Computed values

Q: What does PBEsol ΔSCF on r2SCAN+rVV10 geometries give for a Br atom (in Br2Si; bonded to Si) of reacted SiBr4 (split into Br2Si (on Ir and O) and 2 × Br (on Ir)) on Ir(111)-(2×2)-O (θ = 1/4, fcc sites) (coverage 0.98 × 10¹⁴ cm⁻²) (remark: not checked against measurements; other products may be lower)?
A: The BE(Br 3d5/2) + Φ(adsorbate-free surface) − BE(Br 3d5/2, Br bonded to Si in SiBr$_4$ gas) is -1.85 eV.